formula, system, method, remark, "E_seg at the most stable segregation site, relative to a substitutional site in bulk NiSi (negative if bound) [eV]"
Al substituting for Ni at the (111) twin boundary in MnP-type NiSi, one solute atom per 1.14 nm², PBEsol, not checked against measurements, -1.40